Computed values

clean platinum (111) surface, (cyclopentadienyl)tris(dimethylamido)hafnium adsorbed, 1.07 nm² cell; r2SCAN+rVV10 (remark: its electronic state is in doubt); d_min(Hf_molecule–Pt_surface) 2.94 Å; d_min(N_molecule–Pt_surface) 2.13 Å; maximum Hf-N bond elongation upon adsorption 8 %; sum of the Bader net atomic charges over the adsorbed molecule 0.62 e